formula	symmetry	system	functional	remark	E_vac − E_VBM [eV]
SrHOBr (11-20) surface	P6_3mc, No. 186	6.2 Å thin film	MS-PBEl	-	5.88
GaAl2As3 (11-20) surface	P3m1, No. 156	8.0 Å thin film	HSE06@PBE	-	5.64
HgZn2S2Se (11-20) surface	R3m, No. 160	5.9 Å thin film	hybrid DFT (HSE06)	-	6.40
CsCu2Cl2I	P21/m	(100) surface, 14.1 Å film	HSE12s	-	5.74
MgLa2MnO6	R-3	(11-20) surface, 5.5 Å film	DFT-PBEsol	-	5.30
MgCdZnS3 (10-10) surface	P6_3mc, No. 186	3.4 Å thin film	HSE03	-	5.50
As2S2Se	-	point defect P_As (site 2 of 2) in a sheet, 1 out of 8	HISS	doubtful	6.54
ZrO2	-	slab model of the (110) surface, approximately 7 Å thick, with Se on the outermost O sites	hybrid DFT (HSE06)	-	4.85
Rb2NaMnF6 (100) surface	I4/mmm, No. 139	8.8 Å thin film	DFT (r2SCAN)	-	5.39
Cs2SnBrI3 (100) surface	Immm, No. 71	14.4 Å thin film	HISS	-	5.06
Ba2MgAl2As4 (010) surface	C2/m, No. 12	4.0 Å thin film	r²SCAN+rVV10	-	3.73
InSbO3 (11-20) surface	R3m, No. 160	5.9 Å thin film	DFT (LDA)	doubtful: the cells may differ in a second way, such as a distortion that only some of them made, so their differences needn't come from the stated change	6.87